With r2SCAN+rVV10, we obtain for Ir2I5Br (Cm) an IrI3–IrBr3 mixing energy (C2/m endmembers as reference) of 5.250 meV/atom.